[PET-OMAD-S (machine-learned potential)] Hf6W6Bi3Sb [R3]: volume = 18.9 Å³ per atom
[LAK] In2Si2O7 [C2/m] (remark: doubtful: it includes the strain energy of another functional's geometry): energy of formation = -2.63 eV per atom